Computed values

Calculations on tungsten disulfide monolayer supported on AuIn2 (111) with r²SCAN+rVV10 yield an unrelaxed work of separation W_sep of 0.409 J/m^2, an interlayer spacing at the contact of 2.86 Å, a WF of the contact of 4.21 eV and a vacuum level (VL) shift due to the added sheet of 0.193 eV.
With r²SCAN+rVV10 with HSE06 band edges, we obtain for I222 Ag2BaSnSe4(010) on R-3m GeSb2Te4(0001) a valence-band edge of the film above that of the substrate of -0.155 eV and a conduction-band edge of the film above that of the substrate of 0.490 eV.
With r²SCAN+rVV10 with HSE06 band edges, we obtain for a fcc platinum (100)/orthorhombic sodium tetrafluoroaluminate (010) Schottky contact (remark: this method failed a lab check: a barrier's change between two metals on one substrate) a Schottky barrier height for electrons of 4.62 eV and a Schottky barrier height for holes of 4.67 eV.
Calculations on hexagonal magnesium (10-10)/rock-salt sodium hydride (100) with r²SCAN+rVV10 (remark: this method failed a lab check: work of separation) yield an ideal work of separation of 0.325 J/m^2.
With HSE06 + spin-orbit coupling, we obtain for the In0.0625Al0.4375Ga0.5Sb/InAs1−xSbx (x = 0.75) interface, coherently strained to (001)-oriented In0.25Al0.75Sb (remark: a layer has next to no gap) a conduction-band edge of the second layer above that of the first layer of -0.775 eV, a valence-band edge of the first layer above that of the second layer of -0.133 eV, a calculated bandgap of the first layer of 0.909 eV and a calculated bandgap of the second layer of 0.000761 eV.
Calculations on trigonal Ho2O2Se (01-11)/monoclinic Ga4GeO8 (001) with r²SCAN+rVV10 with HSE06 band edges (remark: 4f levels left out) yield a valence-band edge of the film above that of the substrate of 3.28 eV and a conduction-band edge of the film above that of the substrate of 2.00 eV.
With r²SCAN+rVV10, we obtain for cubic PdCu3 (100)/cubic titanium nitride (100) an ideal work of separation of 2.03 J/m^2, a shortest distance across the interface of 2.24 Å and a junction contact potential of 2.15 eV.
Calculations on gallium phosphide (110) with a terbium overlayer with DFT-r2SCAN yield an interfacial energy of -2.93 J/m^2.
With r²SCAN+rVV10 with HSE06 band edges, we obtain for a monoclinic hafnium tritelluride (001)/trigonal magnesium chloride (0001) Schottky contact (remark: this method failed a lab check: a barrier's change between two metals on one substrate) a Schottky barrier height for electrons of 3.01 eV and a Schottky barrier height for holes of 3.99 eV.
Calculations on olivine-type calcium orthogermanate (101)/tetragonal barium trisulfide (100) with r²SCAN+rVV10 yield an ideal work of separation of 0.999 J/m^2, a shortest distance across the interface of 2.52 Å and an interface dipole of -1.81 eV.
With r²SCAN+rVV10, we obtain for Fm-3m Al(100) on Im-3m Mo(110), fit 3 an ideal work of separation of 4.11 J/m^2, a shortest distance across the interface of 2.55 Å and a junction contact potential of -0.414 eV.
With DFT-r2SCAN, we obtain for the a-SiO2–AuCo interface (remark: a learned potential made the glass) a gate electrode EWF of 4.80 eV, a vacuum WF of the gate electrode with the dielectric removed of 4.94 eV and an unrelaxed work of separation of 0.181 J/m^2.
With r²SCAN+rVV10 with HSE06 band edges, we obtain for rocksaline MgMoN2 (10-12)/cubic lead sulfide (100) a valence-band edge of the film above that of the substrate of 0.717 eV and a conduction-band edge of the film above that of the substrate of 1.55 eV.
Calculations on cubic zinc aluminate (100)/cubic lead titanate (100) with r²SCAN+rVV10 with HSE06 band edges yield a valence-band edge of the film above that of the substrate of -1.63 eV and a conduction-band edge of the film above that of the substrate of 1.70 eV.
Calculations on Pmn21 Cu3PSe4(010) on R-3m RbLaO2(0001) with r²SCAN+rVV10 yield an ideal work of separation of 0.338 J/m^2, a shortest distance across the interface of 3.47 Å and an interface dipole of 2.56 eV.
With r²SCAN+rVV10, we obtain for hexagonal rhenium (10-10)/tetragonal InGaSb2 (100) [zincblende (110)] (remark: this method failed a lab check: work of separation) an ideal work of separation of 2.23 J/m^2.